Calculated properties

formula, symmetry, system, functional, remark, result
WGe2, I4/mmm, "(101) surface, 12.3 Å film", GGA-PBEsol, -, vacuum work function 4.84 eV
SnGeBi₄Te₈, -, "Zr on the Bi site (site 2 of 2) in a sheet, site fraction 1/8", PET-MAD-S 1.6+D3(BJ) (machine-learned potential), -, substitution energy E_sub -1.92 eV
NbNiAl2, P4/mmm, -, r²SCAN-L, doubtful: it includes the strain energy of another functional's geometry, formation enthalpy -0.53 eV/atom
LaAgCdP2, P3m1, "Ni substituting for Ag, 1 in 9", HSE, -, M_tot per cell 1 μB; largest local magnetic moment (spin contribution) 0.856 μB
WPd₃Cu₂(110) slab, P4/mmm, 3.9 Å thick film, r²SCAN, -, density of states within about 0.2 eV of the Fermi energy 0.651 states/eV per atom
Pd₅AuIn₂, I4/mmm, "neutral Pd vacancy (next to 4 In and 8 Pd), 32-site supercell, all Δμ = 0 relative to the elemental phases", HSE, doubtful: it includes the strain energy of another functional's geometry, formation enthalpy 1.46 eV
CsK₃In₆, I4mm, -, GGA-PBEsol, -, formation enthalpy -0.14 eV/atom
SnGe₃, Cm, "In on the Ge site (site 10 of 12), site fraction 1/36", r²SCAN, -, density of states within about 0.4 eV of the Fermi energy 0.102 states/eV per atom
BaNaSF, P4/nmm, -, GGA-PBEsol, -, volume 21.9 A^3/atom
CsVSe₂, C2/c, -, HSEsol, -, largest local magnetic moment (spin contribution) 1.917 μB
Mg₂ZrTi, P4mm, -, SCAN+rVV10, doubtful: it includes the strain energy of another functional's geometry, formation enthalpy 0.02 eV/atom
Ti3Cr3Si2, R32, -, r²SCAN, doubtful, mixing energy relative to Ti₃Si and Cr₃Si in the Pm3̄n structure 42.39 meV atom⁻¹
Nb₂Ir₂In(100) slab, P4/mbm, 11.5 Å thick film, HSE, -, density of states within about 0.2 eV of the Fermi energy 0.559 states/eV per atom
CaFeNiAs₂, -, "film with its surfaces parallel to the (100) planes, thickness ~8 Å, Bi replacing the outermost As atoms", PBEsol+DMFT, -, largest long-lived d-shell local moment in the paramagnetic state 2.143 μB; maximum instantaneous local moment of a d shell 2.435 μB
half-Heusler TiPtGe, F4̄3m, "Zn on the Ti site, site fraction 1/8", PET-OMat-S+D3(BJ) (machine-learned potential), -, substitution energy E_sub 2.24 eV
Pt2Pd8Sn, C2/m, -, optB88-vdW, doubtful: it includes the strain energy of another functional's geometry, formation enthalpy -0.18 eV/atom